Simulation summary

We ran r2SCAN on Hf0.5Zr0.5O2 with the monoclinic P21/c structure, Ho acceptors on 6.25% of the cation sublattice, O-site vacancies (1.56%) providing charge compensation (stress-free, one quasi-random Hf15Zr15Ho2O63 cell) (remark: not checked against measurements) and found that its shortest lattice parameter of the pseudocubic cell is 5.167 Å, its length of the middle pseudocubic axis is 5.209 Å and its pseudocubic long-axis length is 5.336 Å.
We ran transition-state theory on r2SCAN+rVV10 on H2 adsorbed on a full inhibitor layer of pivalic acid (bound by tBuCOOH + OH* → C5H9O2* + H2O; 0.7 per nm²) on methylated amorphous SiO2 as a model for SiOCH, with 2.8 Si–CH3 nm⁻² and 1.4 OH nm⁻² (1.45 nm² cell) (remark: this method missed its lab check on layers' densities and losses; one patch of a glass that a learned potential made; the slab may have a lower form) and found that its log10 of the pre-exponential factor for molecular desorption in s⁻¹ at 250 °C is 12.0, its log10 of the rate constant for non-dissociative desorption in s⁻¹ at 150 °C is 12.1, its log10 of the rate constant for non-dissociative desorption in s⁻¹ at 250 °C is 12.0, its log10 of the rate constant for non-dissociative desorption in s⁻¹ at 350 °C is 12.0 and its log10 of the rate constant for non-dissociative desorption in s⁻¹ at 450 °C is 12.0.